First-principles data

Calculations on Hf-site Zr neighboring a N interstitial in monoclinic HfO2 (defect charge of +1) with DFT (r2SCAN) yield an average Bader charge of 2 O atoms 3.1 Å from the defect center (higher-valued of 2 types at that distance) of -1.27 e, a Hf Bader charge (one atom, 3.1 Å from the defect center) of 2.65 e, a Hf Bader charge (one atom, 3.3 Å from the defect center) of 2.65 e, a Hf Bader charge (one atom, 3.4 Å from the defect center) of 2.65 e, an O Bader charge (one atom, 3.5 Å from the defect center) of -1.35 e and a Hf Bader charge (one atom, 3.5 Å from the defect center) of 2.66 e.